DFT results

r²SCAN+U gives monoclinic Na₂Cu(SO₄)₂·6H₂O [P2₁/c] a site-resolved magnetic moment (Cu) of 0.78 Bohr magnetons.
r2SCAN predicts that Ho4IrIn [F-43m] has an unscreened Drude ħω_p of 1.25 eV, a first (lowest) plasmon energy of 13.04 eV, a solar energy absorption of an opaque layer of 44 %, a visible light transmittance of a 10 nm film of 27 % and an average interband dielectric loss factor ε″ over the 800–2500 nm band of 42.
r2SCAN gives tetragonal In₂Cu₂Ni₂ZrHf [P-4m2] a K_0 of 145 GPa.
r²SCAN+rVV10 predicts that La3NBr6 [Pbca] has an occupation n_5d per La atom of 1.4, a mean energy of the filled lanthanum 5d states measured from the valence band edge of -2.12 eV, an occupation n_4f per La atom of 0.2, a mean energy of the filled lanthanum 4f states measured from the valence band edge of -1.06 eV, an occupation n_2p per N atom of 3.9 and a mean energy of the filled nitrogen 2p states measured from the valence band edge of -0.63 eV.
HSE06 gives hexagonal Mo₃Se₂S₄ [P-6m2] a calculated energy band gap of 1.21 eV.
r2SCAN predicts that MgRh14Ir [P4/mmm] has an avg. Bader charge (Mg) of 1.61 e, an avg. Bader charge (Rh) of -0.10 e and an avg. Bader charge (Ir) of -0.19 e.
r²SCAN+rVV10 shifted to the HSE06 gap gives monoclinic AuKI₄ [P2₁/c] a calculated absorption onset relative to the band gap of 0.30 eV, an energy at which direct absorption first reaches 10 per micrometre of 1.51 eV, a 589 nm absorption coefficient due to k-conserving transitions of 30 per μm and an ideal solar cell efficiency η (thickness L = 0.5 μm, direct absorption) of 23.6 %.
r2SCAN predicts that orthorhombic Pt₂Rh₃V [Cmmm] has a density of electronic states at ε_F of 0.83 per eV per atom.
r²SCAN + SOC predicts that orthorhombic Ag₂Te₂O₅ [Ima2] has a r²SCAN energy gap with spin-orbit interaction of 2.17 eV.
r2SCAN predicts that Zr2Cu2Ag [P4/mbm] has a Zr-site V_zz of -5.94 ×10²¹ V/m², a Zr-site field-gradient asymmetry parameter of 0.51, a magnitude of C_Q(Zr) of 25.3 MHz, a highest pure quadrupole resonance frequency of zirconium of 7.25 MHz, a Cu-site V_zz of -1.72 ×10²¹ V/m² and a Cu-site field-gradient asymmetry parameter of 0.96.
r2SCAN predicts that monoclinic NiZr₂Ge [P2₁/m] has a rigidity modulus of 66.3 GPa, a Young's modulus E of 172 GPa, a Poisson coefficient of 0.30, a ρ_calc of 7.27 g/cm³, a bulk modulus of 139 GPa and a universal elastic anisotropy index of 1.1.
r²SCAN+rVV10 predicts that FrBaSbS4 [P21/m] has an energy offset between the first and second valence bands of 0.09 eV.
r2SCAN gives monoclinic Ga₂Ni₄Ca₃ [C2/m] a volume per atom of 18.5 Å³/atom.
r2SCAN gives tetragonal Co₅Mn₂V [I4/mmm] a density of electronic states at ε_F of 0.62 per eV per atom.
r2SCAN gives rhombohedral InHf₂B [R-3m] a mean Hf Bader volume of 15.0 Å3, a mean In Bader volume of 29.4 Å3 and a mean B Bader volume of 16.2 Å3.
r2SCAN predicts that monoclinic Al₂Y₃Si₄ [C2/m] has an unscreened Drude ħω_p of 4.08 eV, a lowest of the three principal unscreened plasma energies of 3.42 eV, a first (lowest) plasmon energy of 15.29 eV, a LSPR quality factor −ε′/ε″ (λ = 633 nm) of 0.32, a solar energy absorption of an opaque layer of 38 % and a visible light transmittance of a 10 nm film of 23 %.
r2SCAN predicts that rhombohedral FeSrF₆ [R-3m] has a T_C of 180 K, a mean-field transition temperature T_MF of 242 K, a Curie–Weiss temperature of 242 K and a magnon band width of 63 meV.
r²SCAN shifted to the HSE06 gap predicts that monoclinic Sn₃Zn₂O₈ [C2/m] has a long-wavelength refractive index of 1.92, an ε_∞ of 3.69, a RI at 589 nm of 1.96, a long-wavelength birefringence of 0.076, a birefringence (λ = 589 nm) of 0.071 and a V-number of 26.
r2SCAN predicts that tetragonal AgPt₂PdB [P4/mmm] has a CIE L* of 84, a CIELAB a* of 1, a CIELAB b* of 7 and a C* of 7.
r2SCAN predicts that cubic FeCu₆GeS₈ [F-43m] has an unscreened plasma frequency of 2.30 eV, a root-mean-square Fermi velocity of 2.88 ×10⁵ m/s, a product of resistivity and mean free path of 31.3 ×10⁻¹⁶ Ω m² and a degree of spin polarization of the current of 96 %.
r²SCAN shifted to the HSE06 gap predicts that trigonal VLiTeO₆ [P-31c] has a long-wavelength refractive index of 2.23, an ε_∞ of 4.98, a RI at 589 nm of 2.38, a long-wavelength birefringence of 0.232, a birefringence (λ = 589 nm) of 0.265 and a V-number of 9.9.
r2SCAN predicts that monoclinic Pd₈CrMg₂ [C2/m] has a Mg–Pd nearest-neighbor distance of 2.67 Å, a Cr–Pd nearest-neighbor distance of 2.71 Å and a d_NN(Pd–Pd) of 2.74 Å.
r²SCAN+rVV10 gives rhombohedral Hg₅Te₄Se [R3m] a rigidity modulus of 12.8 GPa, a Young's modulus E of 35.1 GPa, a Poisson coefficient of 0.37, a ρ_calc of 7.88 g/cm³, a bulk modulus of 44.6 GPa and a universal elastic anisotropy index of 1.5.
r2SCAN gives cubic InZnRhNi [F-43m] an unscreened plasma frequency of 5.66 eV, a root-mean-square Fermi velocity of 5.91 ×10⁵ m/s, a product of resistivity and mean free path of 10.7 ×10⁻¹⁶ Ω m² and a degree of spin polarization of the current of 20 %.
r2SCAN predicts that hexagonal Ga₂CoLa₆ [P-62m] has an occupation n_5d per La atom of 2.3, a centre of gravity of the occupied La 5d states with respect to the Fermi energy of -1.28 eV, an occupation n_4f per La atom of 0.1, a centre of gravity of the occupied La 4f states with respect to the Fermi energy of -0.95 eV, an occupation n_3d per Co atom of 7.9 and a centre of gravity of the occupied Co 3d states with respect to the Fermi energy of -1.49 eV.
r2SCAN gives LaRu4P12 [Im-3] a K_0 of 174 GPa. As measured, it has a bulk modulus of 172 GPa (filled skutterudite).
r2SCAN predicts that hexagonal IrCoNb [P6₃/mmc] has a volume-normalised absorption cross-section of a small spherical particle in water over 400–700 nm of 6.7 μm²/μm³ and a volume-normalised absorption cross-section of a small spherical particle in water over 700–1350 nm of 2.8 μm²/μm³.
r2SCAN predicts that tetragonal Au₁₂Mg₃Sc [P4/mmm] has an occupation n_3d per Sc atom of 1.9, a centre of gravity of the occupied Sc 3d states with respect to the Fermi energy of -3.30 eV, an occupation n_5d per Au atom of 9.7 and a centre of gravity of the occupied Au 5d states with respect to the Fermi energy of -4.86 eV.
r2SCAN gives monoclinic Rh₃BaAs₂ [C2/m] an ε_1 at 633 nm of -3.0 and an imaginary permittivity ε″ at 633 nm of 16.
r²SCAN+U predicts that rhombohedral RaCo₂P₂O₈ [R-3] has a P–O nearest-neighbor distance of 1.52 Å, a Co–O nearest-neighbor distance of 2.08 Å and a Ra–O nearest-neighbor distance of 2.91 Å.
r2SCAN gives Hf3VRu2 [P4/mmm] a magnetic moment of 0.00 μ_B/atom.
r²SCAN+U+rVV10 predicts that monoclinic CoBr₃ [C2/m] has a ρλ along the worst axis of 50.0 ×10⁻¹⁶ Ω m² and a degree of spin polarization of the current of 100 %.